First-principles data

Calculations on the silicon-silicon pair (Si_As–Si_As) in GaAs (charge -1, spin 1/2, about C2v symmetry, nucleus: As with 4 Ga at 2.45 to 2.46 Å, 8.05 Å from the atom with the most spin, mean of 2 alike) with DD-PBE0 on HSE06 geometries (remark: probably depends on the cell's size; the isotropic part lacks core polarization) yield an isotropic part of the ⁷⁵As hyperfine interaction of 0.11 MHz and an axial hyperfine interaction parameter b for ⁷⁵As (where A∥ = a + 2b) of 8.27 MHz.